Computed values

RPBE//r²SCAN+rVV10 predicts that the removal of one surface atom as ZnBr2(g) on OH-covered am-InGaZnO4 in a rearranged geometry, with 1.7 × 10¹⁴ OH/cm² replaced by Br (1.16 nm² cell) (remark: not checked against measurements; an upper bound; one patch of a glass that a learned potential made) has a ΔE_removal at the most favorable site found, with any ligands drawn from the surface of 2.68 eV. r²SCAN+rVV10 predicts that single Al atom on suspended single-layer 1T-HfSe2 with one V_Se in the top face (where it lands from above, in a periodic sheet of 47 atoms) has a HOMO level, with the atom-side vacuum level as zero of -4.91 eV and a lowest unoccupied molecular orbital (LUMO) energy with respect to the vacuum on the atom's side of the sheet of -4.80 eV. optB88-vdW//rev-vdW-DF2 predicts that SiHCH2CHCH2 on the mixed cobalt/silicon-terminated CoSi (100) surface (remark: the same calculation in rev-vdW-DF2 missed its lab check) has a formation energy E_f with respect to gaseous CH4, SiH4 and H2 of 1.24 eV. r²SCAN-D4//ωB97X-D3(BJ) predicts that the gas-phase dissociation SbH2Br → SbH2 + Br (remark: not checked against measurements) has a bond dissociation energy at 0 K of 2.71 eV. DD-r²SCAN gives the Ge(Al)–H(i) complex in wurtzite aluminium nitride (in its lowest form at each charge) (remark: the pair may not be bound; not checked against measurements) a charge-state transition level (0/2+) referenced to the VBM of 3.18 eV, a pressure coefficient of ε(+2/0) − EV of -8 meV/GPa and a linear pressure coefficient of E_CBM − ε(+2/0) of 52 meV/GPa. RPBE//rev-vdW-DF2 gives NiCp adsorbed on Al/Ni-terminated NiAl(110) precovered with 3.2 I per nm² (0.94 nm² cell) (remark: the same calculation in rev-vdW-DF2 missed its lab check on clean surfaces) a formation energy referenced to solid Ni and gas-phase CH4 and H2 of 6.22 eV and a change in adsorption energy relative to the clean surface (positive = weaker binding) of 0.06 eV. rev-vdW-DF2 on r²SCAN+rVV10 geometries predicts that the reaction Si-O + H2 → Si-H + H-O of one molecule with one Si-O bond in amorphous Si2N2O (at one 1.63 Å bond picked for a low transition state, with the attacked Si bonded to 3 O and 1 N, and the leaving O to 2 Si at an angle of 120° to the bond) (remark: barely checked against measurements; a learned potential made the glass; probably about 0.2 eV too low, to judge by coupled cluster on molecules; the attacked bond doesn't fully break) has a ΔE‡ (relative to the separated gas molecule and glass) of 1.58 eV and an Ea (from the molecule's lowest state next to the bond) of 1.69 eV. PW6B95-D3(BJ)//ωB97X-D3(BJ) predicts that the gas-phase protolysis WCl6 + HCOOH → W(HCOO)Cl5 + HCl (remark: the same calculation in ωB97M-V missed its lab check on transition metals' reaction enthalpies) has a ΔrH(298 K) of 13.7 kJ/mol. r2SCAN meta-GGA predicts that Sn migration by the vacancy mechanism in hcp Ru in P63/mmc (path: the lowest for long-range travel, on Ru's site, paired with a vacancy of Ru) (remark: a rival form or path lies close; the same calculation in PBEsol missed its lab check) has a volume of migration, defined as +∂Em/∂p of 2.8 Å3, a biaxial strain sensitivity of the activation energy for migration, (001) plane, tension positive of -72 meV/%, a smallest signed change in migration barrier per unit tensile strain over all orientations, uniaxial stress along [100] of -67 meV/% and a largest (most positive) strain coefficient of the migration energy among orientations, under uniaxial tension along [100] of 54 meV/%. r2SCAN meta-GGA gives lithium diffusing interstitially in titanium(III) nitride (TiN) in Fm-3m, No. 225 a Bader charge on Li at the saddle point of 0.79 e, a m_Li at the TS of 0.0 μ_B, a relaxation volume at the saddle point of 10.5 Å3, a minimum Li-N distance at the transition state of 1.67 angstrom and a minimum Li-Ti distance at the transition state of 1.94 angstrom. r²SCAN+rVV10//rev-vdW-DF2 gives the CH3Cl adsorbate on Cu(111) (remark: the same calculation in rev-vdW-DF2 missed its lab check) an adsorption energy E_ads (negative = bound) of -0.46 eV and a formation energy E_f with respect to gaseous CH4, HCl and H2 of 0.49 eV. HSE06 on r²SCAN+rVV10 geometries predicts that a 5-layer stack of WS2 in AbA BcB AbA BaB CbC stacking (sites lettered from the bottom, anions in capitals) (remark: not checked against measurements) has a zone-center VBM energy with the top-side vacuum level set to zero of -5.465 eV, a layer 1 contribution to the VBM (layers counted from the bottom) of 8 %, a layer 2 contribution to the VBM (layers counted from the bottom) of 35 %, a layer 3 contribution to the VBM (layers counted from the bottom) of 36 %, a layer 4 contribution to the VBM (layers counted from the bottom) of 18 % and a layer 5 contribution to the VBM (layers counted from the bottom) of 3 %. B3LYP-D4/C-PCM gives the fifth transition state in the aqueous cleavage of the Si-N bond of Si(NH2)2F-NHSiH3 (a cluster model of silicon nitride) by HF with acetic acid (3 further explicit waters, etchant at 1 mol/L, its parts already together, associative path; at this point: H transfer) a distance between the central Si and the leaving N of 1.859 angstrom and a magnitude of the imaginary frequency ν‡ of 663 cm^-1. r²SCAN+rVV10 predicts that the reaction Si-C + HF → Si-F + H-C of one molecule with one Si-C bond in amorphous SiOCN with 11% H (modelled as Si40O40N18C10H14) (at one 1.98 Å bond picked for a low product, with the attacked Si bonded to 3 O and 1 C, and the leaving C to 2 H and 2 Si at angles of 101°, 102° and 140° to the bond, at the transition state) (remark: the glass is a bond-switching model) has a magnitude of the imaginary frequency with all other glass atoms fixed of 243 cm^-1, a d(Si–C) between the attacked and leaving atoms of 2.17 angstrom, a Si···F separation of the attacked centre and the guest molecule's F of 2.17 angstrom, an internuclear distance r from the transferred H to the F of the attacking molecule of 1.07 angstrom and a separation between the departing carbon and the hydrogen being transferred of 1.46 angstrom. HSE06 at r²SCAN's lattice gives the C(O)–H(i) complex in bixbyite diindium trioxide (charge -1, C1 symmetry, local vibrational mode: the highest of 4, mainly a stretch of C-H) a harmonic frequency of 3065 cm^-1. r2SCAN meta-GGA gives an O atom (bonded to 2 In and 2 Zn at 1.96 to 2.27 Å) in amorphous In-Ga-Zn oxide (In:Ga:Zn = 1:3:6) (defect-free, quenched sample 3) (remark: such values missed their lab check; a learned potential made the glass; the sign means little, as η is near 1) an oxygen-17 quadrupolar coupling C_Q of 2.25 MHz and an electric field gradient asymmetry parameter of 0.96. LAK on r²SCAN geometries predicts that a Zn atom (bonded to 4 O at 1.91 to 2.05 Å) in amorphous InGaZnO_x (In/Ga/Zn molar ratio 3/1/2) (defect-free, quenched sample 4) (remark: such values missed their lab check; a learned potential made the glass) has an electric quadrupole interaction constant C_Q(⁶⁷Zn) of -18.4 MHz. r²SCAN+rVV10 predicts that single Ti atom on free-standing graphene with a six-atom vacancy (one ring removed) whose 6 edge atoms are each terminated by one F (at the transition state for passing through) has a deformation energy, E_def, of the 2D sheet of 2.22 eV. PBE0-D3(BJ)//ωB97X-D3(BJ) predicts that the gas-phase dissociative electron attachment e⁻ + nPrNH2 → C2H5 + CH2NH2⁻ (parent molecule: propylamine) (remark: not checked against measurements) has a minimum energy thermochemically required for the reaction at 0 K of 3.98 eV. DD-r²SCAN predicts that the V(O)–H(i) complex in hexagonal lanthanum sesquioxide in P-3m1, No. 164 (in its lowest form at each charge) (remark: the spin is unsure; the supercell may bias an open shell's anisotropy; not checked against measurements) has a lowest principal value of the elastic dipole tensor for q = -2, EF = E_VBM (positive = expansive) of 2.6 eV, an intermediate principal value of the elastic dipole tensor (positive = expansive) for charge state -2, Fermi level at the VBM of 7.7 eV and a P_max(q = -2, EF = E_VBM), largest eigenvalue of the elastic dipole tensor (positive = expansion) of 7.7 eV. TASK gives a Ga vacancy near the interface of Al2O3 on GaN(0001) (0.8 Å into the GaN from interface 1, the Ga face, (0001), of GaN against Al2O3, at a site bonded to 3 N + 1 O) (remark: one site in one model; the defect moves or rebonds away from this site; includes a wider rearrangement of the stack; not converged with the cell's size; the same calculation in HSE06 missed its lab check) a (+3/+2) charge transition level above the VBM of GaN of 1.11 eV and a (+2/-2) charge transition level above the VBM of GaN of 1.19 eV. r²SCAN+rVV10 predicts that a Pca2_1 HfO2 (010) slab in vacuum (2 cation layers) (polar axis c, in-plane lattice relaxed, with areas as cut, bare) (remark: not checked against measurements; the film left that phase as it relaxed, and what it became depends on the search) has a distance between cation planes 1 and 2, counting inward from the surface (average of top and bottom faces) of 2.092 angstrom. HSE06+D3(BJ) gives a near-interface hydrogen interstitial in a-HfO2/ML-MoS2 (0.2 Å into the amorphous HfO2 from interface 1, bonded to 1 O at charge +1, bonded to 1 Hf at charge -1) (remark: one site in one model) a net spin magnetic moment in charge state +1 of 0.00 μ_B, a nearest-neighbour distance of the H atom (H–O), q = +1 of 0.967 angstrom and a q_IAO(H), charge state +1 of 0.34 e. transition-state theory on optB88-vdW//r²SCAN+rVV10 predicts that the reaction HfCp2Cl2 → Hf(C5H5)2Cl* + Cl* (HfCp2Cl2 = dichlorobis(cyclopentadienyl)hafnium) on amorphous WO3 with 4.1 × 10¹⁴ OH/cm² (model of W native oxide) (1.46 nm² cell, gas at 10 Pa) (remark: r2SCAN+rVV10 missed its lab check on sticking probabilities; a lower path may exist; one patch of a glass that a learned potential made; the product can fall back, so it assumes a further step that takes 1 s; with estimated vibrations) has a base-10 logarithm of the per-site net rate in s⁻¹ at 150 °C, assuming no competing reactions of -1.3, a base-10 logarithm of the per-site net rate in s⁻¹ at 250 °C, assuming no competing reactions of -4.0, a base-10 logarithm of the per-site net rate in s⁻¹ at 350 °C, assuming no competing reactions of -5.8 and a base-10 logarithm of the per-site net rate in s⁻¹ at 450 °C, assuming no competing reactions of -7.1.